We ran transition-state theory on rev-vdW-DF2//r2SCAN+rVV10 on MoCl5 adsorbed on a full inhibitor layer of CF3C2H4SH (bound by CF3C2H4SH + OH* → C3H4SF3* + H2O; 2.7 per nm²), less one molecule per cell, on a-Al₂O₃ (7.2 OH/nm²) (1.11 nm² cell, gas at 10 Pa) (remark: not checked against measurements; one patch of a glass that a learned potential made; the slab has a lower form; with estimated vibrations) and found that its log10(θ) at adsorption-desorption equilibrium for the intact molecule, 400 °C, reactions ignored is -2.9.
When MoO2Cl2 adsorbed on a full inhibitor layer of butyltrihydroxysilane (bound by Si(nBu)(OH)3 + H* → SiC4H11O2* + H2O; 2.8 per nm²) on a-SiO₂ (4.1 OH/nm²) (1.45 nm² cell, gas at 10 Pa) is calculated with transition-state theory on HSE06-D3(BJ)//r2SCAN+rVV10 (remark: not checked against measurements; one patch of a glass that a learned potential made; the slab has a lower form; with estimated vibrations), the log10(θ) at adsorption-desorption equilibrium for the intact molecule, 400 °C, reactions ignored is -6.6.
We ran transition-state theory on optB88-vdW//r2SCAN+rVV10 on (3-aminopropyl)triethoxysilane adsorbed on clean TiN(100) (1.16 nm² cell, gas at 10 Pa) (remark: not checked against measurements; crowded by its periodic images) and found that its log10(θ) at adsorption-desorption equilibrium for the intact molecule, 250 °C, reactions ignored is 0.0.
When MoCl5 adsorbed on a full inhibitor layer of trimethoxy(propyl)silane (bound by Si(nPr)(OMe)3 → SiC5H13O2* + CH2O* + ½ H2; 2.0 per nm²), less one molecule per cell, on clean molybdenum (110) surface (1.54 nm² cell, gas at 10 Pa) is calculated with transition-state theory on optB88-vdW//r2SCAN+rVV10 (remark: not checked against measurements; its electronic state is in doubt; with estimated vibrations), the log10(θ) at adsorption-desorption equilibrium for the intact molecule, 400 °C, reactions ignored is 0.0.
We ran transition-state theory on r2SCAN+rVV10 on (cyclopentadienyl)tris(dimethylamido)hafnium adsorbed on a full inhibitor layer of 3-hexyne (bound by hexyne → C6H9* + ½ H2; 3.2 per nm²) on clean ruthenium (0001) surface (1.57 nm² cell, gas at 10 Pa) (remark: not checked against measurements; with estimated vibrations) and found that its log10(θ) at adsorption-desorption equilibrium for the intact molecule, 250 °C, reactions ignored is -7.8.
When RuO4 adsorbed on a full inhibitor layer of butanal (bound by butanal → C4H8O*; 0.9 per nm²) on amorphous Si3N4 with 4.3 NH2 and 4.3 NH per nm² (1.16 nm² cell, gas at 10 Pa) is calculated with transition-state theory on rev-vdW-DF2//r2SCAN+rVV10 (remark: not checked against measurements; one patch of a glass that a learned potential made; the slab has a lower form; with estimated vibrations), the log10(θ) at adsorption-desorption equilibrium for the intact molecule, 250 °C, reactions ignored is -6.3.
When (cyclopentadienyl)tris(dimethylamido)hafnium adsorbed on a full inhibitor layer of trichloro(propyl)silane (bound by Si(nPr)Cl3 + H* → SiC3H7Cl2* + HCl; 2.5 per nm²), less one molecule per cell, on a-HfO₂ (6.7 OH/nm²) (1.19 nm² cell, gas at 10 Pa) is calculated with transition-state theory on HSE06-D3(BJ)//r2SCAN+rVV10 (remark: not checked against measurements; one patch of a glass that a learned potential made; with estimated vibrations), the log10(θ) at adsorption-desorption equilibrium for the intact molecule, 250 °C, reactions ignored is -4.1.
We ran transition-state theory on rev-vdW-DF2//r2SCAN+rVV10 on tricarbonyl(trimethylenemethane)ruthenium adsorbed on a full inhibitor layer of butanethiol (bound by BuSH + OH* → C4H9S* + H2O; 3.8 per nm²) on disordered RuO2 layer on Ru(0001), with 3.8 OH per nm² (a model of ruthenium's native oxide) (1.57 nm² cell, gas at 10 Pa) (remark: not checked against measurements; its electronic state is in doubt; one patch of a glass that a learned potential made; with estimated vibrations) and found that its log10(θ) at adsorption-desorption equilibrium for the intact molecule, 250 °C, reactions ignored is -9.4.
We ran transition-state theory on optB88-vdW//r2SCAN+rVV10 on RuO4 adsorbed on a full inhibitor layer of methanethiol (bound by MeSH → CH3S* + ½ H2; 6.1 per nm²) on clean copper (111) surface (1.48 nm² cell, gas at 10 Pa) (remark: not checked against measurements; the adsorbed precursor is ionized, so this holds only at about one per cell; with estimated vibrations) and found that its log10(θ) at adsorption-desorption equilibrium for the intact molecule, 250 °C, reactions ignored is -3.2.
We ran transition-state theory on rev-vdW-DF2//r2SCAN+rVV10 on MoF6 adsorbed on a-WO₃ surface (4.1 OH nm⁻²) representing the native oxide of tungsten (1.46 nm² cell, gas at 10 Pa) (remark: not checked against measurements; one patch of a glass that a learned potential made) and found that its log10(θ) at adsorption-desorption equilibrium for the intact molecule, 250 °C, reactions ignored is -8.5.